Calculations on tetragonal Ir1 Mg8 (space group No. 139) with DFT (r2SCAN) yield a formation energy per atom of -0.1 eV/atom.